Computed values

When the aluminum–oxygen complex (Al_Si–O_i) in Si (net charge +1 e) is calculated with r²SCAN (remark: such values missed their lab check; one k-point can split like atoms by about 0.3 eV; the frozen core may make Si's shifts 10 to 20% too large), the initial-state Si 2p binding-energy shift from the perfect crystal (mean over 4 atoms 4.5 Å from the defect's centre) is 0.29 eV.